First-principles data

We ran r2SCAN+rVV10 on the O_i at the 180° (100) domain wall of polar Pca2₁ HfO₂ (reversed-tetragonal wall with registered polar layers, Q = -2, defect located at (0, 0, 0.5) in the non-polar parent's cell, one defect per 51 Å² of domain wall, DW motion with oxygen crossing the cation layer) (remark: not checked against measurements) and found that its intrinsic domain-wall motion barrier (no defect) for the same wall area is 0.097 eV.